Computed values

r2SCAN predicts that cubic NaCs2AsF6 (space group Fm-3m) has a calculated least direct gap of 5.13 eV.
Boltzmann equation in r2SCAN, with Ba's mass set to 87.6 gives orthorhombic Cu8Sr3BaO16 (space group Cmmm) (temperature: 300, mass of: Ba, mass: 87.6) a mean lattice thermal conductivity at 300 K by the Boltzmann equation in r2SCAN, with one element's mass changed of 11.25 W/(m K), a lattice thermal conductivity in its best direction at 300 K by the Boltzmann equation in r2SCAN, with one element's mass changed of 27.19 W/(m K), a lattice thermal conductivity in its worst direction at 300 K by the Boltzmann equation in r2SCAN, with one element's mass changed of 2.71 W/(m K), a ratio of the best direction's lattice thermal conductivity to the worst's at 300 K by the Boltzmann equation in r2SCAN, with one element's mass changed of 10.03, a mean lattice thermal conductivity with one isotope of each element at 300 K by the Boltzmann equation in r2SCAN, with one element's mass changed of 11.40 W/(m K) and a mean width of the phonons, as a share of their frequency, at 300 K by the Boltzmann equation in r2SCAN, with one element's mass changed of 1.8 %.
the Bethe-Salpeter equation (on r2SCAN's bands) gives Sb2O3 (space group Iba2) a binding energy of the lowest singlet exciton by the Bethe-Salpeter equation of 0.265 eV.
PBEsol gives half-Heusler MgPtSb (space group F-43m) a magnetic moment of 0.00 μB/atom.